DFT results

At the r2SCAN meta-GGA level, the RbK₂Bi(112̄0) surface (space group P6̄m2) (slab thickness = 6.2 Å) shows a mean nearest-neighbor separation of 3.582 angstrom, a film thickness measured between the outermost atomic centers of 4.016 angstrom and a minimum nearest-neighbour distance of 3.422 angstrom.

At the HSE06 hybrid DFT level, the Na₂HgSnSe₄(100) surface (space group I4̄) (slab thickness = 16.8 Å) shows an ionization potential of 6.22 eV.

According to DFT (PBEsol), Cd substituting for Al in NbNiAl2 (space group P4/mmm) (1 in 16) has a mean density of states in a window of roughly ±0.4 eV centred on E_F of 0.417 states/eV per atom.

At the rev-vdW-DF2 level, MgSc4PtCu2 (space group R-3m) shows a mean density of states in a window of roughly ±0.4 eV centred on E_F of 0.829 states/eV per atom.

At the HSE06 hybrid DFT level, the SrPdAgSi₂(100) surface (space group I4̄m2) (slab thickness = 4.3 Å) shows a mean density of states in a window of roughly ±0.2 eV centred on E_F of 0.363 states/eV per atom.

According to DFT (PBEsol), the (110) surface of TiAu2Al (space group Fm-3m) (4.5 Å film) has an E_vac − E_F of 4.53 eV.

At the HSE06 hybrid DFT level, the Zn_Ga defect in AgCd₂GaS₂Se₂ (space group Pm) (substitution level 1/4) shows a calculated largest energy gap near the Fermi level of 0.506 eV and a calculated occupied-unoccupied gap of 0.000 eV.

According to DFT (PBEsol), FeIr2 (space group P21/m) has a unit cell dimension a of 3.697 angstrom, a unit cell dimension b of 3.775 angstrom and a cell parameter along the c axis of 5.927 angstrom.

At the r2SCAN meta-GGA level, the MgSc₃Ir₂(110) surface (space group P4/mmm) (slab thickness = 4.4 Å) shows a mean nearest-neighbor separation of 2.685 angstrom, a film thickness measured between the outermost atomic centers of 2.410 angstrom and a minimum nearest-neighbour distance of 2.604 angstrom.

According to optB86b-vdW, the (11-20) surface of TaNbC (space group P3m1) (6.2 Å film) has an E_vac − E_F of 3.75 eV.

At the r2SCAN meta-GGA level, the (10-10) surface of FeCo8Ni3 (space group P-31m) (7.4 Å film) shows an E_vac − E_F of 4.41 eV.

According to DFT (PBEsol), the NaGeSb(101̄0) surface (space group P6₃mc) (slab thickness = 3.5 Å) has a conduction band minimum below the vacuum level of 4.07 eV.